Formula & System & Functional & Remark & Maximum displacement of the primary knock-on atom after a recoil of 14.3 eV [Å] \\
\hline
InGaZnO$_{4}$ & recoiling O atom, layered, Ga/Zn-ordered structure, axes b < a < c, bonded to 1 Ga and 3 In, 182-atom cell at 0 K, kicked about 3° off [100], 62° from pointing at a bonded neighbour, on a line that passes 0.9 Å from the In atom 3.9 Å ahead & r2SCAN molecular dynamics & may be off, as a trajectory didn't conserve energy well & 4.00 \\